Q: What does LDA (VWN) give for 1T-NbTe2 (P-3m1, trigonal)?
A: The density of electronic states g(E) within roughly 0.4 eV on either side of the Fermi level is 0.623 states/eV per atom.

Task: estimate the GGA-PBEsol result for rhombohedral Ru2Mo3Cr (R-3m, rhombohedral).
Answer: density of electronic states g(E) within roughly 0.4 eV on either side of the Fermi level 0.767 states/eV per atom, Hill shear modulus 113.2 GPa, VRH-averaged elastic modulus E 297.5 GPa, maximum zone-centre vibrational frequency of the computational cell 398.1 cm⁻¹, ΔE_mix vs. Fd-3m Cr2Ru and Fd-3m Mo2Ru 17.75 meV atom⁻¹ and Poisson's ratio (Voigt–Reuss–Hill average) 0.315

Task: estimate the rVV10 result for monoclinic Pt2SnS2Te3Se (Cm, monoclinic).
Answer: density of electronic states g(E) within roughly 0.4 eV on either side of the Fermi level 0.299 states/eV per atom, Hill shear modulus 24.51 GPa, VRH-averaged elastic modulus E 62.09 GPa, maximum zone-centre vibrational frequency of the computational cell 268.4 cm⁻¹, ΔE_mix vs. C2/m SnPt2S2Se4 and C2/m SnPt2S2Te4 19.34 meV atom⁻¹ and Poisson's ratio (Voigt–Reuss–Hill average) 0.266

Q: What does MS-B86bl give for hexagonal Ti3YB8 (P6/mmm, hexagonal)?
A: The density of electronic states g(E) within roughly 0.4 eV on either side of the Fermi level is 0.178 states/eV per atom.

Task: estimate the MS1 result for cubic ordered Hf0.5Ti0.5W2 (F-43m, cubic).
Answer: density of electronic states g(E) within roughly 0.4 eV on either side of the Fermi level 0.464 states/eV per atom

Q: What does r²SCAN+SOC give for monoclinic B5N2SbPAs (Cm, monoclinic)?
A: The density of electronic states g(E) within roughly 0.4 eV on either side of the Fermi level is 0.050 states/eV per atom.

Q: What does HISS give for tetragonal In3HfLi2 (P4/mmm, tetragonal)?
A: The density of electronic states g(E) within roughly 0.4 eV on either side of the Fermi level is 0.307 states/eV per atom.

Q: What does HSEsol give for La3Y3Zn3Mg2Al (Imm2)?
A: The density of electronic states g(E) within roughly 0.4 eV on either side of the Fermi level is 0.743 states/eV per atom.

Task: estimate the r²SCAN+SOC result for Ni2PtAg3Bi6 (R-3) (+0.5% biaxial strain in the (0001) plane).
Answer: density of electronic states g(E) within roughly 0.4 eV on either side of the Fermi level 0.386 states/eV per atom, energy difference ΔE with respect to the unstrained lattice 0.408 meV atom⁻¹ and mean in-plane normal stress in the tension-positive convention 0.536 GPa

Task: estimate the r2SCAN meta-GGA result for hexagonal MoTa5N6 (P-6, hexagonal) (remark: doubtful).
Answer: density of electronic states g(E) within roughly 0.4 eV on either side of the Fermi level 0.275 states/eV per atom

Task: estimate the GGA-PBEsol result for Ir2AuZn3 (P4/mmm).
Answer: density of electronic states g(E) within roughly 0.4 eV on either side of the Fermi level 0.398 states/eV per atom

Q: What does GGA-PBEsol give for trigonal Al9CuRu2 (P-3m1, trigonal)?
A: The density of electronic states g(E) within roughly 0.4 eV on either side of the Fermi level is 0.355 states/eV per atom, the Hill shear modulus is 63.99 GPa, the VRH-averaged elastic modulus E is 166.2 GPa, the C11 is 239.0 GPa, the C12 is 101.3 GPa and the C13 is 87.14 GPa.